{"compound": "(0001) surface of β-Si3N4 terminated by NH2 (6.0 nm⁻²) and NH (6.0 nm⁻²)", "system": "etch step (*N)2(*NH)Ti(NH2) + HF(g) → (*N)2(*NH)TiF + NH3(g) (HF replacing NH2; Ti in place of the reacting Si atom), cell area 1.50 nm²", "method": "r2SCAN+rVV10", "remark": "the saddle covers only a later part of the step", "Ti-F distance at the transition state (a bond that the reaction forms) [Å]": 1.92, "N-H distance at the transition state (a bond that the reaction forms) [Å]": 1.02, "fluorine–hydrogen separation in the transition state for the bond that breaks [angstrom]": 2.08, "titanium–nitrogen separation in the transition state for the bond that breaks [angstrom]": 2.51}